Computed values

Formula, Space group, Method, Remark, Result
Cu₆GeTaS₈, "P6₃mc, No. 186", r2SCAN meta-GGA, -, calculated electronic band gap Eg with SOC included 0.00 eV
KPdInCl₆, "P312, No. 149", r2SCAN+rVV10 shifted to the HSE06 gap, -, n(E ⊥ c) at 589 nm 1.87; RI at 589 nm (along c) 1.81
Sc₄GaSnO, "Cmcm, No. 63", r2SCAN meta-GGA, -, ρλ product along the least favorable axis 70.5 ×10⁻¹⁶ Ω m²; spin polarization of the current 42 %
Sc₅RhCu₄, "P4/mmm, No. 123", r2SCAN meta-GGA, "metallic, and in good metals electrons carry most of the heat", ratio of bulk to shear moduli (K/G) 2.34; longitudinal acoustic velocity 5.34 km s⁻¹; shear-wave speed cs 2.78 km s⁻¹; average sound velocity 3.12 km s⁻¹; Debye temperature TD 362 K; κ_min 0.92 W/m·K